Simulation summary

amorphous Si₃N₄ surface carrying 4.3 × 10¹⁴ NH₂/cm² and 4.3 × 10¹⁴ NH/cm², band of the symmetric N-H stretch of weakly hydrogen-bonded NH2 bonded to Si (one mode per cell), in-plane cell area of 1.2 nm² | r2SCAN+rVV10 (remark: such values missed their lab check in r2SCAN+rVV10; one small patch, and a learned potential made the glass; rough for a hydrogen-bonded group) | Morse-estimated fundamental ν01: 3283 cm^-1